First-principles data

1. HfZrTi$_2$Se$_8$, 2D form, uniaxial strain ε$_{yy}$ = -0.5%, y in-plane and ⊥ shortest lattice vector: GW (G₀W₀@r2SCAN) calculated smallest direct gap 0.926 eV